Calculated properties

formula; space group; case; method; remark; result
Ti3InS6(11-20) slab; R-3, No. 148; 11.6 Å film; MACE-MPA-0 (machine-learned potential); -; surface energy 0.35 J/m²
Ta2NbCN2; P3m1; P substituting for N (next to 6 Ta), 1 in 8; optB86b-vdW; doubtful: it includes the strain energy of another functional's geometry; substitution energy 2.93 eV
Hf5IrNi2; Fmmm, No. 69; v_Hf^{×} (15-fold site), 32-atom cell; r²SCAN; -; "mean outward shift of the defect site's first shell of neighbours -0.015 Å; largest shift of a host atom 0.401 Å"
A15 Ta3Sn; -; Al_Sn, 1 in 16; r²SCAN; -; substitution energy -0.27 eV
Cu11Sb3; Pm, No. 6; -; r²SCAN; -; "lattice constant a 4.807 Å; lattice constant b 4.254 Å; lattice constant c 9.866 Å"
SnTeS4; C2/m, No. 12; nanosheet, 3 layers; SG4; -; computed smallest direct gap 1.028 eV
LaPtAs; P6_3/mmc, No. 194; Ag_Pt, 1 in 8; HSE06; -; density of states within about 0.4 eV of the Fermi level 0.376 states/eV per atom
Mo2Pd3; -; slab model of the (001) surface, about 10 Å thick ({100} on the underlying cubic axes), with Pt for the outermost Pd; r²SCAN; -; work function 4.60 eV
Na2MnSiSe4; P-4, No. 81; Si_Mn^{×} (site 2 of 2), 32-atom cell; evGW@r2SCAN; -; "computed widest gap near the Fermi level 2.889 eV; computed gap between filled and empty levels 2.889 eV"
MgRuNi2C; P4/mmm; Co substituting for Ru, 1 in 6; MACE-MPA-0 (machine-learned potential); -; substitution energy -0.05 eV
Sr3Au4Cu2; C2/m, No. 12; Zn_Cu, 1 in 6; r²SCAN; -; substitution energy -0.38 eV
CrAlF6; P-31c, No. 163; In_Al, 1 in 6; r2SCAN+rVV10; -; "net spin moment of the cell 18 μB; largest spin moment on one atom 2.526 μB"
WMn2; Fd-3m; neutral W vacancy, 24-atom cell; HSEsol; -; density of states within about 0.4 eV of the Fermi level 0.786 states/eV per atom
V2Ni13; P-1; (010) surface, 11.4 Å film; HISS; -; density of states within about 0.2 eV of the Fermi level 0.542 states/eV per atom
Y2ScIn3Se6; C2/m; Gd substituting for Y, 1 in 6; MACE-MPA-0 (machine-learned potential); -; substitution energy 0.06 eV
ZrNbSn; I4/mmm; (001) surface, 15.4 Å film; r2SCAN+D3(BJ)-ATM; -; surface energy 1.49 J/m²
Sr3SSe2; Immm, No. 71; -; r²SCAN; -; volume 29.8 Å³ per atom
Sn4GeSi3; Amm2; neutral F interstitial, 32-atom cell; r²SCAN; -; largest shift of a host atom 1.001 Å
Hf2N (dihafnium nitride); P-3m1, No. 164; (10-10)-oriented surface, 16.7 Å film; r²SCAN; -; "mean distance to the nearest neighbour 2.221 Å; distance between the film's outermost nuclei 15.41 Å; shortest distance between two atoms 2.099 Å"
Fr2MgS2; Ibam, No. 72; -; PBEsol; -; hole mass (harmonic mean over directions) 1.361 m_e
ordered BaGa0.5Al0.5; R3m, No. 160; Cu_Ga, 1 in 7; PET-OMAD-S (machine-learned potential); -; substitution energy 0.93 eV
Ge; P-3m1; -; vdW-DF3-opt1; doubtful: the k-points may have missed a band edge, or a crossing of bands; "computed widest gap near the Fermi level 0.252 eV; computed gap between filled and empty levels 0.252 eV"
ordered Pt3Si0.75Ge0.25; Cm, No. 8; -; PET-OMat-S (machine-learned potential); -; volume 15.3 Å³ per atom
perovskite gadolinium nickelate(100) slab; Pnma, No. 62; 8.2 Å film; PBEsol; -; surface energy 1.30 J/m²